First-principles data

1. amorphous In-Ga-Zn-O (In:Ga:Zn = 3:1:2), O atom (bonded to 1 In, 1 Ga and 1 Zn; 2.93 Å from the defect) at an O vacancy holding one H (charge -1; as H on metal; the missing O was bonded to 3 In; nearest metals In at 1.5 Å, In at 2.2 Å, Ga at 2.5 Å, In at 2.7 Å and In at 3.5 Å): HSE06 on r²SCAN geometries (remark: such values missed their lab check; a learned potential made the glass; it may ionize in a larger cell; metals trap two of the electrons, and in HSE06 such forms are almost never as stable as charge +1; includes a lasting rearrangement of the glass; the sign means little, as η is near 1) ¹⁷O QCC (C_Q) -3.77 MHz
2. the gas-phase dissociative ionization e⁻ + ZrCp(OH)2 → Zr(OH)2⁺ + Cp + 2 e⁻: PBE0-D3(BJ)//ωB97X-D3(BJ) (remark: not checked against measurements) thermochemical onset at 0 K 10.64 eV
3. bare non-crystalline InGaZnO4, C atom (in C2H5; bonded to 2 H and C, and to In of the surface) of reacted ZnEt2 (split into C2H5Zn (on O) and C2H5 (on In)), coverage 0.86 per nm²: HSE06 ΔSCF on r²SCAN+rVV10 geometries (remark: not checked against measurements; one small patch, and a learned potential made the glass; other products may be lower) core-level C 1s binding-energy shift (relative to C bonded to 2 H, C and Zn in gaseous ZnEt2) 0.43 eV
4. zinc-blende SiGe [F-43m], interstitial H, an ordered alloy, charge 0, spin 1/2, about C3v symmetry, nucleus: Ge with 4 Si at 2.40 to 2.42 Å, 4.0 Å from the atom with the most spin, mean of 3 alike: HSE06 hybrid DFT (remark: this charge is never the stable one; probably depends on the cell's size; sensitive to the k-mesh) spin density integrated over the atom's Voronoi cell 0.026 electrons, s-projected spin magnetization within the atom's PAW sphere 0.001 electrons, l = 1 component of the spin population in the atom's PAW sphere 0.016 electrons, d-orbital spin population in the atom's PAW sphere 0.001 electrons
5. gas-phase ion-pair formation e⁻ + MoO2MeCl → MoO2Cl⁻ + CH3⁺ + e⁻: B2GP-PLYP-D3(BJ)//ωB97X-D3(BJ) (remark: not checked against measurements; a ground state's spin is unsure) thermochemical onset at 0 K 10.54 eV
6. Hg + Hg system (two neutral atoms in free space), lowest electronic state found, relative to the separate atoms: scalar-relativistic Hartree-Fock (remark: not checked against measurements) interaction energy ΔE_int at 2.8 Å 0.595 eV, interaction energy ΔE_int at 3 Å 0.364 eV
7. Cl in place of one N atom 2.4 Å below the N-terminated ε-TaN(10-11) surface: rev-vdW-DF2 (remark: this method missed its lab check on pure metals; metastable, as the impurity lies over 1 eV lower away from the site) substitution energy (Cl taken from gaseous HCl minus ½ H2, N returned to gaseous NH3 minus 3/2 H2) 5.36 eV, segregation energy relative to the equivalent site 4.8 Å below the surface (negative if this site is favored) -0.33 eV
8. amorphous WO3 with 4.1 × 10¹⁴ OH/cm² (model of W native oxide), inhibitor layer of butanethiol (bound by BuSH + OH* → C4H9S* + H2O), 1.46 nm² cell: ωB97M-V//r²SCAN+rVV10 (remark: r2SCAN+rVV10 missed its lab check on layers' densities and losses; one patch of a glass that a learned potential made; this layer may not form) differential reaction energy per molecule between coverages of 0 and 0.7 nm⁻² -0.11 eV, differential reaction energy per molecule between coverages of 0.7 and 1.4 nm⁻² 0.12 eV, differential reaction energy per molecule between coverages of 1.4 and 2 nm⁻² 0.10 eV, differential reaction energy per molecule between coverages of 2 and 2.7 nm⁻² 0.30 eV, differential reaction energy per molecule between coverages of 2.7 and 3.4 nm⁻² 0.36 eV
9. Si (Fd-3m) doped with 1.56 at.% substitutional N (7.7×10²⁰ cm⁻³), periodic array of neutral dopants, at the undoped r2SCAN lattice, site symmetry 3m, no spin-orbit coupling: LAK on r²SCAN geometries (remark: not checked against measurements; another form is close in energy, and other methods may prefer it) VBM energy of the doped crystal relative to the pristine VBM, after alignment at the host cores -0.021 eV, fraction of spectral weight preserved at the valence band edge 89 %, VBM weight on N 1.8 %, E_v(minority spin) − E_v(majority spin) -0.017 eV, E_C(doped) − E_C(undoped) with the host cores aligned -0.061 eV, band-unfolding weight of the CBM state 51 %
10. N dopant at the O site of amorphous In-Ga-O with cation ratio In:Ga = 2:1, at an O site originally bonded to Ga at 1.87 Å, Ga at 1.89 Å, In at 2.41 Å, In at 2.47 Å: HSE06 hybrid DFT (remark: a learned potential made the glass; not checked against measurements, and a related check on crystals missed; one site in one model) energy of the oxygen vacancy filling reaction with half a molecule of N2 (defect charge 0 unfilled and -1 filled, Fermi level at the conduction band minimum, negative if favoured) -0.90 eV, energy of the oxygen vacancy filling reaction with half a molecule of N2 (defect charge +2 unfilled and -1 filled, Fermi level at the conduction band minimum, negative if favoured) -0.31 eV
11. amorphous Al2O3 with a surface OH density of 7.2 nm⁻², O atom (in CH2O; bonded to C, and to Al of the surface) of reacted HCHO (turned into CH3O2 (with OH from the slab, on Al)), coverage 0.90 per nm²: r²SCAN on r²SCAN+rVV10 geometries (remark: one small patch, and a learned potential made the glass; the surface is metastable, as it has a lower form; other products may be lower) net Bader charge of the oxygen atom in the ground state -1.39 e, Bader charge of O with the core hole (hole charge included) -0.76 e, extra electrons in the adsorbate's Bader volumes with the core hole relative to the ground state (overestimate of charge transfer) 0.25
12. (2×1)-reconstructed Si(100) with OH/H-capped dimers (one of each per dimer), every OH on the same side of the row, etch step (*Si)2(*SiH)Si(OH) + HF(g) + HF(g) → (*Si)2(*SiH)SiF + HF(g) + H2O(g) (HF replacing OH, with a second HF as the proton's relay), 1.18 nm² cell: rev-vdW-DF2//r²SCAN+rVV10 (remark: not checked against measurements) ΔE_co-ads of the two molecules prior to reaction (negative means binding) -1.14 eV, ΔE (separated reactants → separated products) -0.33 eV, E(adsorbed products) − E(separated reactants) -1.13 eV, energy required to desorb both product molecules into the gas phase 0.81 eV